Calculated properties

DFT-HSE06 gives tetragonal Sc3Co2Ga intermetallic (P4/mmm, tetragonal) a softest optical mode frequency at q = 0 (negative if unstable) of 117.3 cm⁻¹.